## Ni<sub>2</sub>Pt<sub>6</sub>Ge (C2/m, #12)
r²SCAN results
resistivity–mean free path product along the worst axis: 15.3 ×10⁻¹⁶ Ω m²
transport spin polarization P<sub>t</sub>: 22 %

## 9R polytype of barium iridium trioxide (R-3m, #166)
r²SCAN results
resistivity–mean free path product along the worst axis: 377 ×10⁻¹⁶ Ω m²

## Ni2Ge (Pmmn)
r²SCAN results
resistivity–mean free path product along the worst axis: 26.6 ×10⁻¹⁶ Ω m²

## YNi<sub>2</sub>Ga (Pmma, #51)
r²SCAN results
resistivity–mean free path product along the worst axis: 18.1 ×10⁻¹⁶ Ω m²

## Fe<sub>2</sub>Pt<sub>8</sub>Au (C2/m, #12)
r²SCAN results
resistivity–mean free path product along the worst axis: 16.0 ×10⁻¹⁶ Ω m²
transport spin polarization P<sub>t</sub>: 34 %

## Y4Ni2C5 (Pmm2)
r²SCAN results
resistivity–mean free path product along the worst axis: 234 ×10⁻¹⁶ Ω m²

## Zr<sub>8</sub>Cu<sub>3</sub>Ag (P4/mmm, #123)
r²SCAN results
resistivity–mean free path product along the worst axis: 31.4 ×10⁻¹⁶ Ω m²

## BaMgTl (P4/nmm, #129)
r²SCAN results
resistivity–mean free path product along the worst axis: 196 ×10⁻¹⁶ Ω m²

## EuBiO<sub>2</sub>F (P2<sub>1</sub>/m, #11)
r²SCAN results
resistivity–mean free path product along the worst axis: 157 ×10⁻¹⁶ Ω m²
transport spin polarization P<sub>t</sub>: -68 %

## Ti<sub>4</sub>TaMo (C2/m, #12)
r²SCAN results
resistivity–mean free path product along the worst axis: 15.2 ×10⁻¹⁶ Ω m²

## Y<sub>2</sub>Mn<sub>2</sub>Ni<sub>15</sub> (R-3m, #166)
r²SCAN results
resistivity–mean free path product along the worst axis: 19.3 ×10⁻¹⁶ Ω m²
transport spin polarization P<sub>t</sub>: 59 %

## YNi<sub>3</sub>Zn<sub>9</sub> (C2/m, #12)
r²SCAN results
resistivity–mean free path product along the worst axis: 15.1 ×10⁻¹⁶ Ω m²